Li2SnGeS4 in I-42m | DFT (r2SCAN) | mean electron effective mass 0.33 m_e
ZrSnPtS6 in Cm, monoclinic | rVV10 | mean electron effective mass 0.97 m_e
MgGeN2 in R3m | DFT (PBEsol) (remark: doubtful: the gap is so narrow that the bands may be inverted) | mean electron effective mass 0.10 m_e
ScAl4N5 in I-4m2, tetragonal | hybrid DFT (HSE06) | mean electron effective mass 0.46 m_e
AgPbTeF in P4/nmm | DFT-LDA (remark: doubtful) | mean electron effective mass 0.27 m_e
K2AuCuTe2 in C2/m, monoclinic | r²SCAN+D4 | mean electron effective mass 0.35 m_e
Rb2Na2ThO4 in C2/m | AM05 | mean electron effective mass 0.51 m_e
NaAlSe2 in C2, monoclinic | SCAN | mean electron effective mass 0.37 m_e
Ag2ZnSiS2Se2 in Fmm2, orthorhombic | DFT (r2SCAN) | mean electron effective mass 0.17 m_e
Ac4SeS3Te2 in Cm | DFT (PBEsol) (remark: doubtful) | mean electron effective mass 0.45 m_e
Ba3SrAsBiO in Imm2, orthorhombic | HISS | mean electron effective mass 0.25 m_e
MgWO4 in I41/a | DFT (PBEsol) | mean electron effective mass 1.55 m_e